Task: estimate the r2SCAN+U+rVV10 result for TlCoMnCl<sub>6</sub> (P1, No. 1).
Answer: site moments (Co) -2.65 μB and site moments (Mn) 3.86 μB